Simulation summary

Crystal  Case  Theory  Remark  Result
amorphous HfO2 with 6.7 OH per nm²  reaction [C2H5O]* + MoO2Cl2 → Cl* + [C2H5O]MoO2Cl at a full inhibitor layer of ethanol (bound by EtOH + OH* → C2H5O* + H2O; 5.9 per nm²), 1.19 nm² cell, gas at 10 Pa  transition-state theory on HSE06-D3(BJ)//r2SCAN+rVV10  not checked against measurements; from a constrained structure, not a true saddle; in the adsorbed product the ligand only bridges to the surface; one patch of a glass that a learned potential made; the constraint may raise the top; with estimated vibrations  log10 of the net rate per site in s⁻¹ at 250 °C, ignoring competing reactions 2.0; log10 of the net rate per site in s⁻¹ at 400 °C, ignoring competing reactions 1.4; log10 of the net rate per site in s⁻¹ at 550 °C, ignoring competing reactions 1.0
a-Si3N4 slab terminated by NH2 (4.3 nm⁻²) and NH (4.3 nm⁻²)  reaction N-H* + SiH3(NSi2H6) → N-SiH2(NSi2H6)* + H2, 1.16 nm² supercell, gas pressure 10 Pa  transition-state theory on r2SCAN+rVV10  this method missed its lab check on sticking probabilities; a lower path may exist; an unconfirmed saddle; its edge-sharing tetrahedra may be unusually reactive; one patch of a glass that a learned potential made; the slab has a lower form; with estimated vibrations  log10 of the net rate per site in s⁻¹ at 150 °C, ignoring competing reactions -4.6; log10 of the net rate per site in s⁻¹ at 250 °C, ignoring competing reactions -4.0; log10 of the net rate per site in s⁻¹ at 350 °C, ignoring competing reactions -3.5; log10 of the net rate per site in s⁻¹ at 450 °C, ignoring competing reactions -3.2
bare Ru(0001)  reaction Ru(C6H6)(chd) → Ru(chd)* + C6H6* (Ru(C6H6)(chd) = (benzene)(1,3-cyclohexadiene)ruthenium) at a full inhibitor layer of acetic acid (bound by AcOH → C2H3O2* + ½ H2; 7.6 per nm²), 1.57 nm² cell, gas at 10 Pa  transition-state theory on r2SCAN+rVV10  not checked against measurements; a structure isn't fully relaxed; a surface atom is drawn up, over an unknown barrier; from a constrained structure, not a true saddle; the final products' energy is unknown; the top may be a constrained point on the way into the layer; with estimated vibrations  log10 of the net rate per site in s⁻¹ at 150 °C, ignoring competing reactions -68.4; log10 of the net rate per site in s⁻¹ at 250 °C, ignoring competing reactions -55.6; log10 of the net rate per site in s⁻¹ at 350 °C, ignoring competing reactions -46.8
clean TiN(100)  reaction Ru(chd)(CO)3 → RuC9H8O3* (in which its C bonds to the surface's N; Ru(chd)(CO)3 = tricarbonyl(1,3-cyclohexadiene)ruthenium), 1.16 nm² supercell, gas pressure 10 Pa  transition-state theory on optB88-vdW//r2SCAN+rVV10  r2SCAN+rVV10 missed its lab check on sticking probabilities; a structure isn't fully relaxed; the product can fall back, so it assumes a further step that takes 1 s; with estimated vibrations  log10 of the net rate per site in s⁻¹ at 150 °C, ignoring competing reactions -1.0; log10 of the net rate per site in s⁻¹ at 250 °C, ignoring competing reactions -3.7; log10 of the net rate per site in s⁻¹ at 350 °C, ignoring competing reactions -5.5; log10 of the net rate per site in s⁻¹ at 450 °C, ignoring competing reactions -6.8
a-SiO2 (4.1 OH/nm²)  reaction [C7H17NO2Si]H* + MoCl5 → [C7H17NO2Si]MoCl4* + HCl at a full inhibitor layer of (3-aminopropyl)triethoxysilane (bound by APTES + H* → SiC7H18NO2* + C2H6O; 1.4 per nm²), 1.45 nm² supercell, gas pressure 10 Pa  transition-state theory on r2SCAN+rVV10  not checked against measurements; an unconfirmed saddle; one patch of a glass that a learned potential made; the separated products may be too high; the slab has a lower form; with estimated vibrations  log10 of the net rate per site in s⁻¹ at 250 °C, ignoring competing reactions 2.2; log10 of the net rate per site in s⁻¹ at 400 °C, ignoring competing reactions 1.7; log10 of the net rate per site in s⁻¹ at 550 °C, ignoring competing reactions 1.5
amorphous Al2O3 with 7.2 OH per nm²  reaction [C6H5N]H* + Mo(NMe2)4 → [C6H5N]Mo(NMe2)3* + HNMe2 (Mo(NMe2)4 = tetrakis(dimethylamido)molybdenum) at a full inhibitor layer of aniline (bound by aniline + OH* → C6H6N* + H2O; 4.5 per nm²), 1.11 nm² cell, gas at 10 Pa  transition-state theory on optB88-vdW//r2SCAN+rVV10  not checked against measurements; from a constrained structure, not a true saddle; one patch of a glass that a learned potential made; the final products' energy is unknown; the slab has a lower form; with estimated vibrations  log10 of the net rate per site in s⁻¹ at 150 °C, ignoring competing reactions -67.4; log10 of the net rate per site in s⁻¹ at 250 °C, ignoring competing reactions -55.6; log10 of the net rate per site in s⁻¹ at 350 °C, ignoring competing reactions -47.5
clean W(110)  reaction MoOF4 → MoF4* + O* at a full inhibitor layer of aniline (bound by aniline → C6H6N* + ½ H2; 2.0 per nm²), less one molecule per cell,, 1.48 nm² supercell, gas pressure 10 Pa  transition-state theory on rev-vdW-DF2//r2SCAN+rVV10  not checked against measurements; with estimated vibrations  log10 of the net rate per site in s⁻¹ at 250 °C, ignoring competing reactions 4.2; log10 of the net rate per site in s⁻¹ at 400 °C, ignoring competing reactions 4.1; log10 of the net rate per site in s⁻¹ at 550 °C, ignoring competing reactions 3.9
clean Cu(111)  reaction Hf(MeCp)2Me(OMe) → Hf(MeCp)2(OMe)* + Me* (Hf(MeCp)2Me(OMe) = methoxo(methyl)bis(methylcyclopentadienyl)hafnium) at a full inhibitor layer of pyridine (bound by pyridine → C5H4N* + ½ H2; 4.7 per nm²), less one molecule per cell,, 1.48 nm² supercell, gas pressure 10 Pa  transition-state theory on optB88-vdW//r2SCAN+rVV10  not checked against measurements; a product has no bond to the surface, and might desorb; no saddle was found; the product can fall back, so it assumes a further step that takes 1 s; the products lie above the transition state; with estimated vibrations  log10 of the net rate per site in s⁻¹ at 150 °C, ignoring competing reactions -19.4; log10 of the net rate per site in s⁻¹ at 250 °C, ignoring competing reactions -18.6; log10 of the net rate per site in s⁻¹ at 350 °C, ignoring competing reactions -18.1